We ran r2SCAN on In₂TeS₅ (space group P1, #1) and found that its E_f is -0.4 eV atom⁻¹.
We ran HSE06 on K₂U₃Te₄O₁₈ (space group P1̄, #2) and found that its E_f is -2.2 eV atom⁻¹.
When KAs₄O₆(N₃) (space group P6/mmm, #191) is calculated with HSE06, the E_f is -0.9 eV atom⁻¹.
We ran HSE06 on CsLiCdTe₂ (space group I4̄m2, #119) and found that its E_f is -1.0 eV atom⁻¹.
We ran r²SCAN+rVV10 on Cu₂ZnSiTe₂Se₂ (space group C2, #5) and found that its E_f is -0.3 eV atom⁻¹.
When HfZr₄N (space group P6₃/mmc, #194) is calculated with r2SCAN, the E_f is -0.6 eV atom⁻¹.
When magnetoplumbite-type SrGa₁₂O₁₉ is calculated with r2SCAN, the E_f is -2.2 eV atom⁻¹.
When Tm₅InGa₂ (space group I4/mcm, #140) is calculated with r2SCAN, the E_f is -0.6 eV atom⁻¹.
We ran r2SCAN on HfZr₃N₄ (space group R3̄m, #166) and found that its E_f is -1.9 eV atom⁻¹.
We ran r2SCAN on YPt₃Al₂ (space group P6₃/mmc, #194) and found that its E_f is -1.3 eV atom⁻¹.
When Y8Sc23RuO48 (space group P2) is calculated with r2SCAN, the E_f is -3.7 eV atom⁻¹.
When RuW₇S₁₆ (space group Cm, #8) is calculated with HSE06+D3, the E_f is -0.8 eV atom⁻¹.
When Dy₄Te₃S₃ (space group C2, #5) (non-spin-polarized) is calculated with r2SCAN, the E_f is -2.0 eV atom⁻¹.
When CuNbO3 (space group C2/m) is calculated with r2SCAN, the E_f is -2.1 eV atom⁻¹.
We ran r²SCAN+rVV10 on BiIn2Te3 (space group P-3m1) and found that its E_f is -0.3 eV atom⁻¹.
We ran HSE06 on Zn₈In₇BP₈S₈ (space group P1, #1) and found that its E_f is -0.6 eV atom⁻¹.
We ran r2SCAN on Tl₂HgSnSe₄ (space group I4̄2m, #121) and found that its E_f is -0.4 eV atom⁻¹.
When Cs₂CdTe₂ (space group Ibam, #72) is calculated with HSE06+D3, the E_f is -1.0 eV atom⁻¹.
We ran r²SCAN+rVV10 on AgMg₂InS₄ (space group I4̄2m, #121) and found that its E_f is -1.1 eV atom⁻¹.
We ran r2SCAN on ZrTi (space group Pmma, #51) and found that its E_f is 0.1 eV atom⁻¹.
When CsPrZnTe₃ (space group Cmcm, #63) is calculated with r2SCAN, the E_f is -1.3 eV atom⁻¹.
When Ho₂TeS₂ (space group P3̄m1, #164) is calculated with r2SCAN, the E_f is -2.1 eV atom⁻¹.
We ran r²SCAN+U+rVV10 on MgNiSiO4 (space group Pnma) and found that its E_f is -2.6 eV atom⁻¹.
When Ca₃AuSn₃ (space group Imm2, #44) is calculated with r2SCAN, the E_f is -0.7 eV atom⁻¹.